Calculated properties

At the r2SCAN molecular dynamics level, one impact of a neutral 25 eV N atom on p(2×2)-reconstructed clean Si(100) with buckled dimers (0 K slab, normal-incidence trajectory whose line lies 1.79 Å from one Si at the top and 0.84 Å from another Si 1.4 Å under the top) (remark: not checked against measurements; not converged with the k-mesh; one trajectory, not a mean) shows a z_top − z_N for the N that stays, relaxed, with z_top the host's highest atom of 2.7 Å, a broken-bond count in the slab among the atoms that remain, after relaxation of 14 and a number of new bonds in the slab between the atoms that remain, after relaxing of 15.